a-InGaZnO (In:Ga:Zn = 5:1:3), In atom (bonded to 6 O; 3.73 Å from the defect) at an O vacancy (charge 0; the missing O was bonded to 4 In; nearest metals In at 1.8 Å, In at 2.2 Å, In at 2.3 Å, In at 2.5 Å and In at 3.7 Å); LAK on r2SCAN geometries (remark: such values missed their lab check, which had only other elements; a learned potential made the glass; the sign means little, as η is near 1); C_Q(¹¹⁵In) -70 MHz
low-density a-InGaZnO₄ model with ρ = 5.53 g·cm⁻³, In atom (bonded to 6 O at 2.04 to 2.48 Å), pristine, quenched model 5; r2SCAN meta-GGA (remark: such values missed their lab check, which had only other elements; a learned potential made the glass); C_Q(¹¹⁵In) 199 MHz; electric-field-gradient (EFG) asymmetry η 0.87
amorphous In-Ga-Zn oxide (In:Ga:Zn = 4:2:3), In atom (bonded to 5 O; 3.44 Å from the defect) at an O vacancy (charge 0; the missing O was bonded to 1 In, 1 Ga and 1 Zn; nearest metals In at 1.4 Å, Zn at 1.9 Å, Zn at 2.7 Å, Ga at 3.1 Å and In at 3.4 Å); r2SCAN meta-GGA (remark: such values missed their lab check, which had only other elements; a learned potential made the glass); C_Q(¹¹⁵In) 214 MHz; electric-field-gradient (EFG) asymmetry η 0.73
amorphous In-Zn mixed oxide with a molar In-to-Zn ratio of 5:1, In atom (bonded to 5 O and 1 H; to 5 O without the defect; 2.02 Å from the defect) at interstitial H (charge -1; as H on metal; nearest metals In at 2.0 Å, In at 2.0 Å, In at 2.7 Å, In at 3.1 Å and In at 3.2 Å); HSE06 on r2SCAN geometries (remark: such values missed their lab check, which had only other elements; a learned potential made the glass; usually not the lowest form at this charge; includes a lasting rearrangement of the glass); C_Q(¹¹⁵In) 95 MHz
amorphous In-Ga mixed oxide with a molar In-to-Ga ratio of 1:1, In atom (bonded to 5 O; 3.71 Å from the defect) at an O vacancy (charge +2; the missing O was bonded to 1 In and 2 Ga; nearest metals Ga at 1.7 Å, Ga at 1.8 Å, In at 2.1 Å, Ga at 3.0 Å and Ga at 3.2 Å); LAK on r2SCAN geometries (remark: such values missed their lab check, which had only other elements; a learned potential made the glass); C_Q(¹¹⁵In) 268 MHz
In₂O₃ (amorphous), In atom (bonded to 6 O; 3.96 Å from the defect) at an O vacancy (charge +2; the missing O was bonded to 3 In; nearest metals In at 2.5 Å, In at 2.7 Å, In at 2.8 Å, In at 2.9 Å and In at 3.6 Å); HSE06 on r2SCAN geometries (remark: such values missed their lab check, which had only other elements; a learned potential made the glass); C_Q(¹¹⁵In) 184 MHz
a-InGaZnO (In:Ga:Zn = 2:1:1), In atom (bonded to 5 O; 3.41 Å from the defect) at interstitial H (charge -1; as a hydroxyl; nearest metals Ga at 2.4 Å, Zn at 2.5 Å, In at 2.6 Å, Zn at 2.7 Å and Ga at 3.1 Å); r2SCAN meta-GGA (remark: such values missed their lab check, which had only other elements; a learned potential made the glass; metals trap two of the electrons, and in HSE06 such forms are almost never as stable as charge +1; includes a lasting rearrangement of the glass); C_Q(¹¹⁵In) -174 MHz; electric-field-gradient (EFG) asymmetry η 0.74
a-InGaZnO (In:Ga:Zn = 2:2:1), In atom (bonded to 5 O at 2.06 to 2.24 Å), pristine, quenched model 2; LAK on r2SCAN geometries (remark: such values missed their lab check, which had only other elements; a learned potential made the glass); C_Q(¹¹⁵In) 239 MHz
amorphous In-Ga-Zn oxide (In:Ga:Zn = 4:1:1), In atom (bonded to 5 O at 2.06 to 2.19 Å) (the higher in coupling of 2 such), defect-free, quenched sample 1; LAK on r2SCAN geometries (remark: such values missed their lab check, which had only other elements; a learned potential made the glass); C_Q(¹¹⁵In) 228 MHz
a-InGaZnO (In:Ga:Zn = 3:1:2), In atom (bonded to 5 O; to 6 O without the defect; 2.47 Å from the defect) at an O vacancy holding one H (charge +1; as H on metal; the missing O was bonded to 3 In and 1 Zn; nearest metals Zn at 2.0 Å, In at 2.2 Å, In at 2.5 Å, In at 2.5 Å and In at 3.6 Å); HSE06 on r2SCAN geometries (remark: such values missed their lab check, which had only other elements; a learned potential made the glass); C_Q(¹¹⁵In) -170 MHz
amorphous In-Ga mixed oxide with a molar In-to-Ga ratio of 3:1, In atom (bonded to 5 O; 2.80 Å from the defect) at an O vacancy (charge +2; the missing O was bonded to 2 In and 1 Ga; nearest metals In at 2.1 Å, Ga at 2.4 Å, In at 2.8 Å, In at 3.1 Å and In at 3.5 Å); LAK on r2SCAN geometries (remark: such values missed their lab check, which had only other elements; a learned potential made the glass; includes a lasting rearrangement of the glass); C_Q(¹¹⁵In) -337 MHz
a-InGaZnO (In:Ga:Zn = 1:1:2), In atom (bonded to 5 O; to 6 O without the defect; 2.31 Å from the defect) at an O vacancy (charge 0; the missing O was bonded to 1 In and 2 Ga; nearest metals Ga at 1.5 Å, Ga at 1.6 Å, In at 2.3 Å, Zn at 3.1 Å and Ga at 3.4 Å); HSE06 on r2SCAN geometries (remark: such values missed their lab check, which had only other elements; a learned potential made the glass); C_Q(¹¹⁵In) -305 MHz